{"formula": "GeVMoO6", "sg": "Pc", "xc": "r²SCAN+U", "average Ge Bader charge [e]": 2.56, "average V Bader charge [e]": 2.23, "average Mo Bader charge [e]": 2.45, "average O Bader charge [e]": -1.21}
{"formula": "NiAuAl2", "sg": "P4/mmm", "xc": "r2SCAN", "lightness (L*)": 83, "a*": 0.00, "b* coordinate in CIELAB colour space": -1, "CIELAB chroma C*": 1}
{"formula": "SrPuBr6", "sg": "R-3", "xc": "r²SCAN+U", "theoretical minimum direct band gap [eV]": 1.24, "theoretical Eg (with SOC) [eV]": 1.23}
{"formula": "Ti2Co3In", "sg": "P4/mmm, no. 123", "xc": "r2SCAN", "In 5p orbital occupancy per atom": 2.6, "centre of gravity of the occupied In 5p states with respect to the Fermi energy [eV]": -3.75}
{"formula": "NaOsCl6", "sg": "P42/m, no. 84", "xc": "r²SCAN+rVV10", "average Na Bader charge [e]": 0.89, "average Os Bader charge [e]": 1.73, "average Cl Bader charge [e]": -0.44}
{"formula": "AuScSnS3", "sg": "Pnma", "xc": "r2SCAN", "hole mass along the a-axis [m₀]": 0.29, "hole eff. mass (c direction) [m₀]": 1.2, "m*h,b [m₀]": 1.3}
{"formula": "AuHfN", "sg": "I4/mmm, no. 139", "xc": "r2SCAN", "N quadrupolar coupling constant CQ (absolute value) [MHz]": 0.424, "highest N NQR frequency [MHz]": 0.318}
{"formula": "Zr5AgPb3", "sg": "P63/mcm, no. 193", "xc": "r2SCAN", "N(EF) [per eV per atom]": 0.82}
{"formula": "Li3Sc2NpSe6", "sg": "C2/m, no. 12", "xc": "r²SCAN shifted to the HSE06 gap", "n(0)": 2.62, "optical dielectric constant": 6.89, "n at 589 nm": 3.05, "long-wavelength birefringence": 0.301, "birefringence (λ = 589 nm)": 0.669, "optical absorption edge at 1 μm⁻¹ (direct transitions only) [eV]": 1.78}
{"formula": "Ta5Nb4V", "sg": "P4/mmm, no. 123", "xc": "r2SCAN", "remark": "metallic, and in good metals electrons carry most of the heat", "Pugh's ductility index (B/G)": 3.61, "longitudinal elastic wave velocity (vl) [km s⁻¹]": 4.45, "S-wave velocity VS [km s⁻¹]": 2.00, "mean acoustic wave velocity [km s⁻¹]": 2.26, "θD [K]": 258, "κph,min [W/m-K]": 0.69}
{"formula": "Mn2MoO6", "sg": "P42/mnm, no. 136", "xc": "r²SCAN+U", "net magnetic moment μ [μB per atom]": 0.89}
{"formula": "ZrCu5Al7", "sg": "Imm2, no. 44", "xc": "r2SCAN", "second-order elastic constant C11 [GPa]": 236, "second-order elastic constant C12 [GPa]": 79.6, "second-order elastic constant C13 [GPa]": 62.3, "second-order elastic constant C22 [GPa]": 246, "second-order elastic constant C23 [GPa]": 71.8, "second-order elastic constant C33 [GPa]": 274}
{"formula": "Ba2O(OH)2", "sg": "C2/m", "xc": "r²SCAN shifted to the HSE06 gap", "n(0)": 1.79, "optical dielectric constant": 3.21, "n at 589 nm": 1.82, "long-wavelength birefringence": 0.052, "birefringence (λ = 589 nm)": 0.057, "Abbe number (νd)": 39}
{"formula": "alpha-Na2CO3", "xc": "r²SCAN shifted to the HSE06 gap", "no(589 nm)": 1.56, "nc(589 nm)": 1.42, "measured": "Na2CO3 (phase not stated): refractive index = 1.535 (single listed value), refractive index = 1.535 (at 589 nm, anisotropic crystal)"}
{"formula": "La2Ag3InGa4", "sg": "P-4m2, no. 115", "xc": "r2SCAN", "partial DOS of Ga 4p states at EF per eV and Ga atom": 0.34}
{"formula": "RbCu(CO3)2", "sg": "R-3", "xc": "r2SCAN", "electron band mass [m₀]": 14.00}